## a-CoSiP (atomic ratio Co:Si:P = 77:13:10)
DFT-r2SCAN results
remark: a learned potential made the glass; this method failed its lab check
vibrational thermal conductivity at 300 K: 0.89 W/(m K)

## a-FeTaSiP (atomic ratio Fe:Ta:Si:P = 72:7:14:7)
DFT-r2SCAN results
remark: a learned potential made the glass; some cells are partly ordered; this method failed its lab check
vibrational thermal conductivity at 300 K: 0.76 W/(m K)

## amorphous Fe45Co28Al15Zr12
DFT-r2SCAN results
remark: a learned potential made the glass; this method failed its lab check
vibrational thermal conductivity at 300 K: 0.81 W/(m K)

## amorphous Co80Nb20
DFT-r2SCAN results
remark: a learned potential made the glass; this method failed its lab check
vibrational thermal conductivity at 300 K: 0.87 W/(m K)

## a-FeCrB (atomic ratio Fe:Cr:B = 59:9:32)
DFT-r2SCAN results
remark: a learned potential made the glass; this method failed its lab check
vibrational thermal conductivity at 300 K: 0.89 W/(m K)

## amorphous Co59Fe30P11
DFT-r2SCAN results
remark: a learned potential made the glass; some cells are partly ordered; this method failed its lab check
vibrational thermal conductivity at 300 K: 0.96 W/(m K)

## amorphous Ni80Ta9P6Al5
DFT-r2SCAN results
remark: a learned potential made the glass; some cells are partly ordered; this method failed its lab check
vibrational thermal conductivity at 300 K: 0.78 W/(m K)

## amorphous Fe48Co22Ni19P11
DFT-r2SCAN results
remark: a learned potential made the glass; this method failed its lab check
vibrational thermal conductivity at 300 K: 0.96 W/(m K)

## a-FeTaW (atomic ratio Fe:Ta:W = 75:16:9)
DFT-r2SCAN results
remark: a learned potential made the glass; this method failed its lab check
vibrational thermal conductivity at 300 K: 0.59 W/(m K)

## a-FeP (atomic ratio Fe:P = 87:13)
DFT-r2SCAN results
remark: a learned potential made the glass; this method failed its lab check
vibrational thermal conductivity at 300 K: 0.91 W/(m K)

## a-FeCoP (atomic ratio Fe:Co:P = 66:23:11)
DFT-r2SCAN results
remark: a learned potential made the glass; some cells are partly ordered; this method failed its lab check
vibrational thermal conductivity at 300 K: 0.96 W/(m K)

## a-FeYB (atomic ratio Fe:Y:B = 56:20:24)
DFT-r2SCAN results
remark: a learned potential made the glass; this method failed its lab check
vibrational thermal conductivity at 300 K: 0.54 W/(m K)

## a-CoFeYB (atomic ratio Co:Fe:Y:B = 67:11:10:12)
DFT-r2SCAN results
remark: a learned potential made the glass; this method failed its lab check
vibrational thermal conductivity at 300 K: 0.76 W/(m K)

## amorphous Fe62B20Mo10W8
DFT-r2SCAN results
remark: a learned potential made the glass; this method failed its lab check
vibrational thermal conductivity at 300 K: 0.69 W/(m K)

## a-FeCoB (atomic ratio Fe:Co:B = 44:36:20)
DFT-r2SCAN results
remark: a learned potential made the glass; this method failed its lab check
vibrational thermal conductivity at 300 K: 0.92 W/(m K)

## amorphous Fe80P20
DFT-r2SCAN results
remark: a learned potential made the glass; this method failed its lab check
vibrational thermal conductivity at 300 K: 0.87 W/(m K)

## amorphous Co70B16W14
DFT-r2SCAN results
remark: a learned potential made the glass; this method failed its lab check
vibrational thermal conductivity at 300 K: 0.72 W/(m K)

## amorphous Fe81B14Si5
DFT-r2SCAN results
remark: a learned potential made the glass; this method failed its lab check
vibrational thermal conductivity at 300 K: 0.92 W/(m K)

## a-FeGeB (atomic ratio Fe:Ge:B = 80:8:12)
DFT-r2SCAN results
remark: a learned potential made the glass; this method failed its lab check
vibrational thermal conductivity at 300 K: 0.91 W/(m K)

## a-FeNbSi (atomic ratio Fe:Nb:Si = 73:10:17)
DFT-r2SCAN results
remark: a learned potential made the glass; this method failed its lab check
vibrational thermal conductivity at 300 K: 0.83 W/(m K)

## amorphous Fe76B16Ta8
DFT-r2SCAN results
remark: a learned potential made the glass; this method failed its lab check
vibrational thermal conductivity at 300 K: 0.77 W/(m K)

## amorphous Fe64B23Y13
DFT-r2SCAN results
remark: a learned potential made the glass; this method failed its lab check
vibrational thermal conductivity at 300 K: 0.65 W/(m K)

## amorphous Zr76Fe24
DFT-r2SCAN results
remark: a learned potential made the glass; this method failed its lab check
vibrational thermal conductivity at 300 K: 0.62 W/(m K)

## a-FeZrB (atomic ratio Fe:Zr:B = 74:10:16)
DFT-r2SCAN results
remark: a learned potential made the glass; this method failed its lab check
vibrational thermal conductivity at 300 K: 0.83 W/(m K)

## a-FeWNbP (atomic ratio Fe:W:Nb:P = 59:11:7:23)
DFT-r2SCAN results
remark: a learned potential made the glass; this method failed its lab check
vibrational thermal conductivity at 300 K: 0.62 W/(m K)

## amorphous Co70B15Fe10Zr5
DFT-r2SCAN results
remark: a learned potential made the glass; this method failed its lab check
vibrational thermal conductivity at 300 K: 0.87 W/(m K)

## a-CoFeTiB (atomic ratio Co:Fe:Ti:B = 55:25:10:10)
DFT-r2SCAN results
remark: a learned potential made the glass; this method failed its lab check
vibrational thermal conductivity at 300 K: 0.95 W/(m K)

## a-FeNiB (atomic ratio Fe:Ni:B = 70:5:25)
DFT-r2SCAN results
remark: a learned potential made the glass; this method failed its lab check
vibrational thermal conductivity at 300 K: 0.92 W/(m K)

## a-FeScB (atomic ratio Fe:Sc:B = 59:12:29)
DFT-r2SCAN results
remark: a learned potential made the glass; this method failed its lab check
vibrational thermal conductivity at 300 K: 0.77 W/(m K)

## a-CoCrZr (atomic ratio Co:Cr:Zr = 61:26:13)
DFT-r2SCAN results
remark: a learned potential made the glass; this method failed its lab check
vibrational thermal conductivity at 300 K: 0.81 W/(m K)

## a-CoFeB (atomic ratio Co:Fe:B = 72:18:10)
DFT-r2SCAN results
remark: a learned potential made the glass; this method failed its lab check
vibrational thermal conductivity at 300 K: 0.99 W/(m K)

## a-FeTaB (atomic ratio Fe:Ta:B = 75:7:18)
DFT-r2SCAN results
remark: a learned potential made the glass; this method failed its lab check
vibrational thermal conductivity at 300 K: 0.74 W/(m K)